Calculated properties

compound & symmetry & case & method & remark & result \\
\hline
gaseous Si(CH2tBu)Cl3 & - & name: trichloro(neopentyl)silane & binary-encounter-Bethe (BEB) theory on G0W0 levels//ωB97X-D3(BJ) & not checked against measurements & position of the maximum in the electron ionisation cross-section 70 eV \\
amorphous In-Ga mixed oxide with a molar In-to-Ga ratio of 2:1 & - & O atom (neighbours In at 2.05 Å (which has 4 O), Ga at 2.16 Å (5 O), In at 2.19 Å (5 O), In at 2.53 Å (6 O)), defect-free, quenched sample 6, 1 eV broadening, energy scale calibrated to ZnO's measured peak & LAK with a full core hole on r²SCAN geometries & not checked against measurements; a learned potential made the glass & O K-edge XANES peak height (absolute cross section, peak 1 of 3) 1.01 Mb; O K-edge XAS peak cross-section (peak 2 of 3) 0.75 Mb; O K-edge NEXAFS cross section at the 3rd of 3 maxima 0.57 Mb \\
clean Cu(100) & - & surface Cu atom (bonded to 8 Cu, and to C of the adsorbate; 0.1 Å above the adsorbate-free surface's top heavy atom; one of 3 alike) beside the adsorbed product of the step CoCp(CO)2 → Co(C5H5)(CO)* + CO*, coverage 0.99 per nm² & RPBE ΔSCF on r²SCAN+rVV10 geometries & its lab check passed, but had no case like this; the product may have lower forms & E_B(Cu 2p3/2) (E_F = 0, calibrated to one experimental line) 932.87 eV; ΔBE(Cu 2p3/2) vs. the substrate peak 0.06 eV \\
amorphous Ga-Zn mixed oxide with a molar Ga-to-Zn ratio of 2:1 & - & O atom (bonded to 1 Ga and 2 Zn; to 2 Ga and 2 Zn without the defect; 2.16 Å from the defect) at interstitial H (charge +1; as a hydroxyl; nearest metals Ga at 2.5 Å, Zn at 2.6 Å, Ga at 3.2 Å, Zn at 3.3 Å and Ga at 3.3 Å) & r²SCAN & such values missed their lab check; a learned potential made the glass; includes a lasting rearrangement of the glass; the sign means little, as η is near 1 & C_Q (e²qQ/h) of ¹⁷O 3.20 MHz; EFG tensor asymmetry 0.98 \\
interfacial Ni at coincident Cu(111)/3C-SiC(-1-1-1) (C-terminated) & - & substituting on the most open Cu site, one solute atom per 0.72 nm², matched at 13:9 surface cells, rotated by 13.9°, SiC strained by -1.4% and -1.4% & r²SCAN & not checked against measurements; an idealized interface, with no sites tried inside the SiC & E_seg relative to a substitutional site in bulk Cu (negative if bound) 0.04 eV \\
amorphous multicomponent oxide with In, Ga and Zn cations in a mole ratio of 1:1:2 & - & metal with a share of the trapped electrons at interstitial H (charge -1; with two electrons trapped on metals) & HSE06 ΔSCF on r²SCAN geometries & not checked against measurements; a learned potential made the glass; some sites may ionize in a larger cell; most sites include a lasting rearrangement of the glass; most sites are probably less stable than at charge +1 & 1-standard-deviation spread of the Zn 2p XPS chemical shift over the 11 sites at which that atom is zinc 0.32 eV \\
MgF2 (110) surface & - & reaction Mg* + F* + H(Me2amd)(g) → Mg(Me2amd)* + HF(g) (Me2amd = N,N'-dimethylacetamidinate) at a top Mg atom (originally bonded to 5 F), 1.58 nm² cell & HSE06-D3(BJ)//r²SCAN+rVV10 & not checked against measurements & ΔE_rxn for the ligand-uptake step 0.29 eV \\
Q³ α-cristobalite SiO2(101) surface (4.9 SiOH nm⁻²) & - & band of the Si-O stretch of OH bonded to Si (mixed with the bend of OH bonded to Si; motion of the slab's own bonds; 8 modes per cell) at the reacting site after the step O-MoOCl3* + H2O → O-MoOCl2(OH)* + HCl (earlier: MoOCl4 binds at O-H and loses Cl as HCl), 1.6 nm² cell & rev-vdW-DF2 & not checked against measurements; the product may have lower forms & surface-normal component of the infrared intensity per cell 250 km/mol \\
wurtzite ZnO & P63mc & F on O's site next to a vacancy of Zn, net spin 2 μB at charge +1 and 1 μB at charge 0 & r²SCAN + one-dimensional multiphonon theory with HSE06 coupling & one charge would lose its carrier to a band; depends on the cell's size; such values missed their lab check badly, and real capture can be far faster & direct non-radiative multiphonon capture cross-section for holes at 300 K, defect initially in charge state 0 2.8e-18 cm² \\
bare monoclinic HfO2(-111) & - & Ga atom (in C4H10Ga; bonded to 2 C, and to 2 O of the surface) of the adsorbed product of the step GaEt3 → GaEt2* + Et*, coverage 0.76 per nm² & PBEsol ΔSCF on r²SCAN+rVV10 geometries & not checked against measurements; the product may have lower forms & Ga 2p3/2 CLS relative to gas-phase GaEt3 reference (Ga bonded to 3 C) -0.76 eV \\
galena (PbS) & Fm-3m & interstitial F & DD-RSH-CAM + a hydrogenic model with r²SCAN's band mass & a lower state may be missing; spin-orbit coupling matters here, and is left out; this method missed its lab check & (0/1-) charge transition level above the VBM 0.00 eV; (0/1-) charge transition level below the CBM 0.59 eV \\
H-covered Ge(111) & - & reaction Si2Cl6(g) + H* → SiCl3* + SiHCl3(g) (exchange with a surface group; the two bonds swap partners) at a surface Ge atom, 1.25 nm² cell & HSE06-D3(BJ)//r²SCAN+rVV10 with a ωB97M-V cluster correction & not checked against measurements & adsorption energy before reaction (negative if bound) -0.47 eV; energy of reaction between isolated reactants and isolated products -0.82 eV; reaction energy ΔE, separated reactants → adsorbed products (before desorption) -1.25 eV; product desorption energy 0.43 eV \\
zincblende gallium monoarsenide & F-43m, no. 216 & H_i–Si_Ga complex, charge +1, spin 1/2, about C3v symmetry, nucleus: Ga with 4 As at 2.43 to 2.45 Å, 2.43 Å from the atom with the most spin, mean of 3 alike & DD-PBE0 on HSE06 geometries & this charge is never the stable one; the isotropic part lacks core polarization & A_iso(⁶⁹Ga) -33.1 MHz; ⁶⁹Ga anisotropic hyperfine parameter b (A∥ = a + 2b) -0.99 MHz \\
cubic carbon & Fd-3m, no. 227 & B_C–B_C complex, charge 0, D3d symmetry, atom: one of the defect's two B, with 3 C and 1 B as neighbours & PBEsol at r²SCAN's lattice & - & highest local vibrational mode (LVM) frequency with only this atom allowed to move 1024 cm^-1 \\
amorphous In-Ga mixed oxide with a molar In-to-Ga ratio of 1:1 & - & O atom (bonded to 2 In and 1 Ga at 1.82 to 2.12 Å), defect-free, quenched sample 5 & HSE06 on r²SCAN geometries & such values missed their lab check; a learned potential made the glass & C_Q (e²qQ/h) of ¹⁷O 4.75 MHz \\
interstitial H in amorphous In-Ga-Zn oxide (In:Ga:Zn = 3:2:1) & - & 174-atom sample no. 5 & HSE06 (relaxed in HSE06) + transition-state theory with r²SCAN prefactors & a learned potential made the glass; the activation energy is too high, to judge by measurements & log₁₀(D₀ / cm² s⁻¹) for charge state +1, 100–400 °C -2.5 \\